At the r2SCAN+rVV10 level, DMAC (AlMe2Cl) on bare Cu₂O(111) (molecular adsorption, coverage 0.81 nm⁻²) (remark: the surface is metastable, as it has a lower form; at best metastable, as a reacted form is lower in r2SCAN+rVV10) shows a largest change in C-H bond length on adsorption of 0.029 Å.

At the r2SCAN+rVV10 level, dicobalt hexacarbonyl tert-butylacetylene adsorbed on bare Ru(0001) (molecular adsorption, coverage 0.63 nm⁻²) (remark: partly dissociated, with a bond stretched by over 18%) shows a largest change in C-H bond length on adsorption of 0.107 Å.